First-principles data

Q: What does PBEsol give for TaNbW10 (P-1)?
A: The DOS within ~0.4 eV of E_F is 0.405 states/eV per atom, the Hill shear modulus is 141.4 GPa, the Hill-averaged Young's modulus is 366.7 GPa, the ω_max(Γ) of the simulation cell is 253.4 cm⁻¹, the mixing energy relative to TaW5 and NbW5 in the C2/m structure is 0.100 meV per atom and the Poisson's ratio (Hill) is 0.297.

Task: estimate the PBEsol result for Sc2ZrTiCu8 (I4/mmm).
Answer: DOS within ~0.4 eV of E_F 0.435 states/eV per atom, spin polarization around the Fermi energy 5.18 %, Hill shear modulus 50.55 GPa, Hill-averaged Young's modulus 134.4 GPa, elastic modulus C11 254.2 GPa and elastic modulus C12 32.93 GPa

Q: What does LDA give for D022 tantalum trialuminide?
A: The DOS within ~0.4 eV of E_F is 0.182 states/eV per atom.

Q: What does vdW-DF3-opt2 give for CuGe2As3 (Cc) (lattice parameters set to CuSn2As3 values)?
A: The DOS within ~0.4 eV of E_F is 0.196 states/eV per atom.

Task: estimate the EV93 result for In3Ga3As2Bi4 (Pmm2) (lattice parameters set to In3Ga3As2Sb4 values).
Answer: DOS within ~0.4 eV of E_F 0.076 states/eV per atom

Q: What does PBEsol give for Ta2NbAu (P4/mmm)?
A: The DOS within ~0.4 eV of E_F is 0.861 states/eV per atom.

Task: estimate the MS-B86bl result for BaIn3Bi (Fmm2).
Answer: DOS within ~0.4 eV of E_F 0.430 states/eV per atom

Task: estimate the GFN1-xTB (tight binding) result for Al2B5N6P (R3m) (-1.5% biaxial strain in the (0001) plane).
Answer: DOS within ~0.4 eV of E_F 0.084 states/eV per atom, strain energy per atom 2.472 meV per atom and mean in-plane stress σ_∥ (positive = tensile) -2.753 GPa

Task: estimate the r2SCAN result for Ni3Cu (R-3m).
Answer: DOS within ~0.4 eV of E_F 1.012 states/eV per atom, spin polarization around the Fermi energy -70.02 % and maximum atom-resolved spin moment 0.801 μ_B

Q: What does optB86b-vdW give for Y2ZnAl (Immm)?
A: The DOS within ~0.4 eV of E_F is 0.652 states/eV per atom.

Task: estimate the PBEsol result for Ti2NiAl8 (P4/mmm).
Answer: DOS within ~0.4 eV of E_F 0.492 states/eV per atom, Hill shear modulus 68.35 GPa, Hill-averaged Young's modulus 171.2 GPa, elastic modulus C11 212.6 GPa, elastic modulus C12 50.18 GPa and elastic modulus C13 80.70 GPa

Q: What does vdW-DF2 give for Sc3Hf2ZrRu6 (Immm)?
A: The DOS within ~0.4 eV of E_F is 0.564 states/eV per atom and the mixing energy relative to ScZrRu2 and ScHfRu2 in the Fm-3m structure is 0.099 meV per atom.

Q: What does vdW-DF-cx give for In4NSb2As (Pmm2)?
A: The DOS within ~0.4 eV of E_F is 0.221 states/eV per atom and the mixing energy relative to In4NAs3 and In4NSb3 in the Pmm2 structure is 31.87 meV per atom.

Task: estimate the BEEF-vdW result for Y6InBiCO (F-43m).
Answer: DOS within ~0.4 eV of E_F 0.663 states/eV per atom and mixing energy relative to Y6InBiO2 and Y6InBiC2 in the Fm-3m structure -24.88 meV per atom

Task: estimate the r2SCAN+D3(BJ)-ATM result for Bi2Rh (C2/m) (remark: doubtful).
Answer: DOS within ~0.4 eV of E_F 0.684 states/eV per atom

Q: What does PBEsol give for VCrW (Fmm2)?
A: The DOS within ~0.4 eV of E_F is 0.575 states/eV per atom, the ω_max(Γ) of the simulation cell is 338.7 cm⁻¹ and the mixing energy relative to V2W and Cr2W in the I4/mmm structure is -71.55 meV per atom.

Q: What does revTPSS give for Y3ScS4 (Pm-3m)?
A: The DOS within ~0.4 eV of E_F is 0.473 states/eV per atom and the mixing energy relative to ScS and YS in the Fm-3m structure is 26.37 meV per atom.

Q: What does MS-PBEl give for SrCaIr4Ge4 (Cmmm)?
A: The DOS within ~0.4 eV of E_F is 0.280 states/eV per atom and the mixing energy relative to SrIr2Ge2 and CaIr2Ge2 in the I4/mmm structure is 4.080 meV per atom.

Task: estimate the r2SCAN result for Zr2TaRu6Al3 (Cmmm).
Answer: DOS within ~0.4 eV of E_F 0.404 states/eV per atom

Q: What does PBEsol give for PtSe (P42/mmc)?
A: The DOS within ~0.4 eV of E_F is 0.300 states/eV per atom, the Hill shear modulus is 23.08 GPa, the Hill-averaged Young's modulus is 65.07 GPa, the elastic modulus C11 is 164.2 GPa, the elastic modulus C12 is 56.87 GPa and the elastic modulus C13 is 114.8 GPa.

Task: estimate the vdW-DF-cx result for NiPt5Co2 (I4/mmm).
Answer: DOS within ~0.4 eV of E_F 1.366 states/eV per atom, spin polarization around the Fermi energy -53.52 % and maximum atom-resolved spin moment 1.890 μ_B

Task: estimate the HSE03 result for WTiC2 (P-6).
Answer: DOS within ~0.4 eV of E_F 0.421 states/eV per atom

Q: What does LDA give for Bi2Sn3Sb6 (R3m)?
A: The DOS within ~0.4 eV of E_F is 0.398 states/eV per atom.

Q: What does BEEF-vdW give for Ru3HgSiGe (I4/mmm)?
A: The DOS within ~0.4 eV of E_F is 0.703 states/eV per atom.